Calculations on InAlP2 [Ima2] with PBEsol yield an energy relative to the R3m ordering of -6.797 meV per atom.
With PBE, we obtain for ordered Ga0.5Al0.5P [F-43m, No. 216] an energy relative to the R3m ordering of 0.004 meV per atom.